Computed values

| compound | system | functional | remark | result |
|---|---|---|---|---|
| dried a-SiO2 with strained, exposed Si sites and 1.4 free OH/nm² | reaction Ru(EtCp)2 → RuC14H17* + H* (Ru(EtCp)2 = bis(ethylcyclopentadienyl)ruthenium) at a full inhibitor layer of (dimethylamino)trimethylsilane (bound by SiMe3(NMe2) → SiC3H9* + C2H6N*; 0.7 per nm²), A = 1.45 nm², P = 10 Pa | transition-state theory on rev-vdW-DF2//r2SCAN+rVV10 | not checked against measurements; an unconfirmed saddle; one patch of a glass that a learned potential made; the slab has a lower form; with estimated vibrations | Arrhenius activation energy of the reaction from the adsorbed state at 250 °C 1.97 eV; log10[k(250 °C)/s⁻¹] for the adsorbed precursor state reacting -7.9; base-10 logarithm of the reverse rate coefficient in s⁻¹ at 250 °C 3.0; log10(r_fwd / s⁻¹) per site at 250 °C, reverse reaction neglected -13.8 |
| W(110) (clean surface) | reaction MoF6 → MoF5* + F* at a full inhibitor layer of aniline (bound by aniline → C6H6N* + ½ H2; 2.7 per nm²), A = 1.48 nm², P = 10 Pa | transition-state theory on rev-vdW-DF2//r2SCAN+rVV10 | not checked against measurements; from a constrained structure, not a true saddle; with estimated vibrations | Arrhenius activation energy of the reaction from the adsorbed state at 400 °C 0.38 eV; log10[k(400 °C)/s⁻¹] for the adsorbed precursor state reacting 10.4; base-10 logarithm of the reverse rate coefficient in s⁻¹ at 400 °C 9.4; log10(r_fwd / s⁻¹) per site at 400 °C, reverse reaction neglected 4.1 |
| Cu(111) (clean surface) | reaction Hf(NMe2)4 → Hf(NMe2)3* + NMe2* (Hf(NMe2)4 = tetrakis(dimethylamido)hafnium) at a full inhibitor layer of octylphosphonic acid (bound by OctPO3H2 → PC8H18O3* + ½ H2; 5.4 per nm²), A = 1.48 nm², P = 10 Pa | transition-state theory on rev-vdW-DF2//r2SCAN+rVV10 | not checked against measurements; a surface atom is drawn up, over an unknown barrier; from a constrained structure, not a true saddle; its electronic state is in doubt; the inhibitors move aside, over an unknown barrier; with estimated vibrations | Arrhenius activation energy of the reaction from the adsorbed state at 250 °C 4.40 eV; log10[k(250 °C)/s⁻¹] for the adsorbed precursor state reacting -32.5; log10 of the reaction probability per surface collision at 250 °C -48.1 |
| bare TiN(100) | reaction [C4H9S]* + CCTBA → [C4H9S]Co2(CO)5(C6H10)* + CO (CCTBA = dicobalt hexacarbonyl tert-butylacetylene) at a full inhibitor layer of butanethiol (bound by BuSH → C4H9S* + ½ H2; 5.6 per nm²), 1.78 nm² cell, gas at 10 Pa | transition-state theory on optB88-vdW//r2SCAN+rVV10 | not checked against measurements; from a constrained structure, not a true saddle; its electronic state is in doubt; the reference layer relaxed to a lower form; with estimated vibrations | Arrhenius activation energy of the reaction from the adsorbed state at 250 °C 6.29 eV; log10[k(250 °C)/s⁻¹] for the adsorbed precursor state reacting -47.7 |